When W8Mo in I4/mmm, tetragonal is calculated with HSE06, the density of electronic states g(E) within roughly 0.2 eV on either side of the Fermi level is 0.319 states/eV per atom.
When Mg2Cd3S3Te2 in R3m, rhombohedral is calculated with SevenNet-l3i5 (machine-learned potential), the minimum optical phonon frequency ω_min at the Γ point (imaginary modes negative) is 27.12 1/cm.